1. monoclinic MnRuSb<sub>6</sub> (C2/m, monoclinic): r2SCAN+rVV10 mean Bader charge (Mn) 0.55 e, mean Bader charge (Ru) -0.48 e, mean Bader charge (Sb) -0.01 e
2. tetragonal Sr<sub>4</sub>SbAsO (I4mm, tetragonal): r2SCAN+rVV10 elastic constant (C11) 98.2 GPa, elastic constant (C12) 24.9 GPa, elastic constant (C13) 25.3 GPa, elastic constant (C33) 76.6 GPa, elastic constant (C44) 28.9 GPa, elastic constant (C66) 34.8 GPa
3. tetragonal CaSnS<sub>2</sub>F (P4/nmm, tetragonal): r2SCAN+rVV10 states at the Fermi level 0.13 per eV per atom
4. Ta11Ru (Immm): r2SCAN states at the Fermi level 0.98 per eV per atom
5. tetragonal Au<sub>12</sub>Zn<sub>3</sub>In (P4/mmm, tetragonal): r2SCAN permittivity at 633 nm (ε1) -9.7, permittivity at 633 nm (ε2) 8.1
6. trigonal La<sub>3</sub>Cu<sub>2</sub>CoO<sub>9</sub> (P-3m1, trigonal): r2SCAN+U nearest neighbours (Co–O) 1.89 Å, nearest neighbours (Cu–O) 1.92 Å, nearest neighbours (La–O) 2.71 Å
7. tetragonal BaPbCu<sub>2</sub>F<sub>8</sub> (I422, tetragonal): r2SCAN electron mass (in the ab plane) 32 m_e
8. rhombohedral Bi<sub>10</sub>Te<sub>3</sub> (R-3m, rhombohedral): r2SCAN+rVV10 reflectance (450 nm) 77 %, reflectance (550 nm) 73 %, reflectance (633 nm) 67 %, reflectance (650 nm) 66 %